First-principles data

We ran r2SCAN+rVV10 on the reaction Ru(tmm)(CO)3 → C7H5O3Ru* + H* (by C-H scission; Ru(tmm)(CO)3 = tricarbonyl(trimethylenemethane)ruthenium) at a full inhibitor layer of (dimethylamino)trimethylsilane (bound by SiMe3(NMe2) → SiC5H14N* + ½ H2; 2.0 per nm²) on Rh(111) (clean surface) (supercell area of 0.99 nm²) (remark: r2SCAN+rVV10's magnetism here may be an artefact) and found that its QTAIM charge of the reacting Rh atom at the transition state is 0.08 e, its QTAIM charge of the reacting C atom at the transition state is -0.19 e and its QTAIM charge of the reacting H atom at the transition state is -0.01 e.